DFT results

Calculations on p-type transport in orthorhombic Pt3Cs2S4 (Fmmm) with r²SCAN + spin-orbit coupling yield a maximum PF/τ at room temperature of 9.1 ×10¹⁰ W/(m K² s), a maximum PF/τ at 600 K of 12 ×10¹⁰ W/(m K² s) and a maximum PF/τ at 900 K of 11 ×10¹⁰ W/(m K² s).
With HSE06 + spin-orbit coupling, we obtain for p-type transport in tetragonal CdMgSi2As4 (I-4) a maximum PF/τ at room temperature of 17 ×10¹⁰ W/(m K² s), a maximum PF/τ at 600 K of 44 ×10¹⁰ W/(m K² s) and a maximum PF/τ at 900 K of 63 ×10¹⁰ W/(m K² s).
Calculations on conduction-band electrons in orthorhombic cesium lead bromide with r²SCAN + spin-orbit coupling yield a maximum PF/τ at room temperature of 8.5 ×10¹⁰ W/(m K² s), a maximum PF/τ at 600 K of 16 ×10¹⁰ W/(m K² s) and a maximum PF/τ at 900 K of 21 ×10¹⁰ W/(m K² s).
With HSE06 + spin-orbit coupling, we obtain for p-type transport in monoclinic Al2Mg3N4 (C2/c) a maximum PF/τ at room temperature of 15 ×10¹⁰ W/(m K² s), a maximum PF/τ at 600 K of 30 ×10¹⁰ W/(m K² s) and a maximum PF/τ at 900 K of 41 ×10¹⁰ W/(m K² s).